Computed values

- Co4CaO5 (No. 12): r²SCAN+U enthalpy of formation -1.6 eV per atom
- Al2CeLaO6 (No. 155): DFT-r2SCAN enthalpy of formation -3.6 eV per atom
- ZrNa6O5 (No. 107): DFT-HSE06 enthalpy of formation -1.9 eV per atom
- Sn2CdBa3 (No. 164): DFT-r2SCAN enthalpy of formation -0.6 eV per atom